Simulation summary

We ran DFT-PBEsol on BeHg3S4 [I-42m] and found that its volume is 22 Å^3/atom.